First-principles data

When Sb replacing Hf (Sb_Hf) in HZO in No. 7 (μ_tot(q = -3) = 0 μB, μ_tot(q = -4) = 1 μB, q = -4 in a metastable atomic configuration) is calculated with DFT-HSE06 (remark: one charge is never the lowest (negative U); the same atoms are lower as another defect; the host itself traps this carrier about as well), the (4−/3−) transition level above the valence band is 5.54 eV and the (4−/3−) transition level below the conduction band is 0.08 eV. We ran transition-state theory on rev-vdW-DF2 with r²SCAN+rVV10's prefactor on a single Re atom adsorbed on clean MgO(100) (remark: the same calculation in r2SCAN+rVV10 missed its lab check on barriers; assumes that the spin changes freely along the path) and found that its single-path hopping rate in the most favourable direction at 25 °C is 2000 s⁻¹, its single-path hopping rate in the most favourable direction at 100 °C is 140000 s⁻¹, its single-path hopping rate in the most favourable direction at 250 °C is 1.9e+07 s⁻¹ and its single-path hopping rate in the most favourable direction at 400 °C is 2.8e+08 s⁻¹. When an O atom (bonded to Ti of the surface) of adsorbed atomic O on TiN(111), with a full layer of NH in the places of the next N (coverage 1.08 per nm²) is calculated with r²SCAN on r²SCAN+rVV10 geometries (remark: an idealized termination; a bond of the surface opens), the Q_Bader of O (ground state) is -1.00 e, the final-state Bader charge of O, including the core-hole charge is -0.64 e and the adsorbate Bader electron gain in the core-hole state (overstates charge transfer) is 0.64. When interstitial P (P_i) in rhombohedral LAO in No. 167 (under the most favourable growth conditions for the dopant, Δμ_P = -0.06 eV relative to the elemental phase) is calculated with r²SCAN with HSE06 band edges (remark: a lower state may be missing; not checked against measurements), the energy of formation for net charge +3 with the electron chemical potential at the VBM is -1.24 eV, the energy of formation for net charge +2 with the electron chemical potential at the VBM is 1.96 eV, the energy of formation for net charge +1 with the electron chemical potential at the VBM is 4.79 eV, the energy of formation for net charge 0 with the electron chemical potential at the VBM is 9.13 eV, the energy of formation for net charge -1 with the electron chemical potential at the VBM is 12.18 eV and the E_form (EF at midgap) is 6.73 eV. We ran ωB97M-V//ωB97X-D3(BJ) on the homogeneous gas reaction SiH2I2 + SiHCl → SiH2ISiHClI (bond insertion) and found that its Eckart tunnelling correction κ for the highest-energy TS at 100 °C is 1, its Eckart tunnelling correction κ for the highest-energy TS at 200 °C is 1, its Eckart tunnelling correction κ for the highest-energy TS at 300 °C is 1 and its Eckart tunnelling correction κ for the highest-energy TS at 400 °C is 1. We ran r²SCAN+rVV10 on Mg-doped tetragonal (P42/nmc) HfO2 with Mg on 6.25% of cation sites and compensating vacancies on 3.12% of O sites (epitaxially strained to the (001) plane of the polar phase at -2% biaxial strain, in its own lowest-energy orientation, single Hf30Mg2O62 SQS) (remark: the tetragonal cell is distorted, and is tetragonal only on average) and found that its mean net Bader charge of Mg is 1.76 e, its mean net Bader charge of Hf is 2.73 e and its mean net Bader charge of O is -1.38 e. When a C atom (bonded to 3 H and C) of intact adsorbed EtOH on clean (11-20) surface of the 4H polytype of SiC (θ = 0.93 nm⁻²) is calculated with r²SCAN+rVV10 (remark: at best metastable, as a reacted form is lower), the C–H bond length is 1.09 Å, the C-C bond distance is 1.50 Å and the vertical distance above the highest heavy atom of the adsorbate-free surface is 3.4 Å. We ran r²SCAN+rVV10 on the reaction Si-C + CH3OH → Si-OCH3 + H-C of one molecule with one Si-C bond in hydrogenated amorphous silicon carbide (SiC:H) with 42% H (modelled as Si40C44H60) (at one 1.91 Å bond picked for a low transition state, with the attacked Si bonded to 1 H and 3 C, and the leaving C to 1 H and 3 Si at angles of 101°, 103° and 131° to the bond, with the molecule beside it, before it reacts) (remark: the glass is a bond-switching model) and found that its distance of the departing carbon atom from the attacked silicon atom is 1.94 Å, its distance between the attacked Si and the O of the molecule is 2.65 Å, its r(O_mol···H_transferred) is 0.97 Å and its distance between the leaving-group carbon and the transferring hydrogen is 3.35 Å.